Computed values

vacancy-compensated Mn-doped Pca2₁ Hf₀.₅Zr₀.₅O₂, Mn on 3.12% of cation sites and vacancies on 1.56% of O sites, stress-free, one quasi-random Zr16Hf15MnO63 cell, lowest unconstrained path found for polarization reversal in 32 formula units by r2SCAN (remark: not checked against measurements) → switching barrier 47.5 meV per formula unit
La,Y-codoped polar orthorhombic (Pca2_1) Hf₀.₅Zr₀.₅O₂ with La on 3.12% and Y on 3.12% of the cation sites and compensating vacancies on 1.56% of the O sites, stress-free, one quasi-random Hf15Zr15LaYO63 cell, lowest unconstrained path found for polarization reversal in 32 formula units by PBEsol (remark: not checked against measurements) → switching barrier 36.4 meV per formula unit
wurtzite-structure AlN with 4.17% of its cation sites occupied by B, stress-free, one quasi-random Al46B2N48 cell, lowest unconstrained path found for polarization reversal in 48 formula units by r2SCAN (remark: not checked against measurements) → switching barrier 83.6 meV per formula unit
wurtzite AlN alloyed with Zn and Si at 8.33% and 8.33% of the cation sites, respectively, (0001) film at +1% biaxial strain, one quasi-random Al40Zn4Si4N48 cell, lowest unconstrained path found for polarization reversal in 48 formula units by r2SCAN (remark: not checked against measurements) → switching barrier 82.3 meV per formula unit
polar orthorhombic (Pca21) ZrO2 with Mg on 3.12% of the cation sites and compensating vacancies on 1.56% of the O sites, (001) film at 0% biaxial strain, one quasi-random Zr31MgO63 cell, uniform polarization reversal through the tetragonal structure by LDA (remark: not checked against measurements) → switching barrier 28.5 meV per formula unit, energy of the reversed state relative to the start, with the dopants left in place 7.3 meV per formula unit, spontaneous polarization (half the charge switched along c) 51.7 μC/cm²
polar orthorhombic (Pca21) Hf₀.₅Zr₀.₅O₂ with Gd on 12.5% of the cation sites and Ta on 12.5% of the cation sites, stress-free, one quasi-random Hf12Zr12Gd4Ta4O64 cell, uniform polarization reversal through the tetragonal structure by HSE06 on r2SCAN+rVV10 geometries (remark: not checked against measurements) → switching barrier 31.4 meV per formula unit
In-doped wurtzite AlN with In on 8.33% of cation sites, filling adjacent (0001) planes one after another, stress-free, Al44In4N48 cell, lowest unconstrained path found for polarization reversal in 48 formula units by PBEsol (remark: not checked against measurements) → switching barrier 93.5 meV per formula unit
wurtzite GaN alloyed with Zn and Si at 8.33% and 8.33% of the cation sites, respectively, stress-free, one quasi-random Ga40Zn4Si4N48 cell, uniform polarization reversal through the layered hexagonal structure by r2SCAN+rVV10 (remark: not checked against measurements) → switching barrier 461.7 meV per formula unit, energy of the reversed state relative to the start, with the dopants left in place 0.7 meV per formula unit, spontaneous polarization (half the charge switched along c) 135.7 μC/cm²
vacancy-compensated Mg-doped Pca2₁ Hf₀.₅Zr₀.₅O₂, Mg on 3.12% of cation sites and vacancies on 1.56% of O sites, (001) film at 0% biaxial strain, one quasi-random Zr16Hf15MgO63 cell, lowest unconstrained path found for polarization reversal in 32 formula units by PBEsol (remark: not checked against measurements; the path passes a structure below both polar states) → switching barrier 29.8 meV per formula unit
vacancy-compensated Mg-doped Pca2₁ ZrO₂, Mg on 6.25% of cation sites and vacancies on 3.12% of O sites, stress-free, one quasi-random Zr30Mg2O62 cell, lowest unconstrained path found for polarization reversal in 32 formula units by r2SCAN+rVV10 (remark: not checked against measurements) → switching barrier 9.5 meV per formula unit
polar orthorhombic (Pca21) HfO2 with Sc on 6.25% of the cation sites and Ta on 6.25% of the cation sites, stress-free, one quasi-random Hf28Sc2Ta2O64 cell, lowest unconstrained path found for polarization reversal in 32 formula units by LDA (remark: not checked against measurements) → switching barrier 55.1 meV per formula unit
polar orthorhombic (Pca21) ZrO₂ with Lu on 12.5% of the cation sites and Ta on 12.5% of the cation sites, stress-free, one quasi-random Zr24Lu4Ta4O64 cell, uniform polarization reversal with oxygen crossing the cation planes, through Pbcm by r2SCAN (remark: not checked against measurements) → switching barrier 142.1 meV per formula unit, energy of the reversed state relative to the start, with the dopants left in place -0.4 meV per formula unit, spontaneous polarization (half the charge switched along c) 68.3 μC/cm²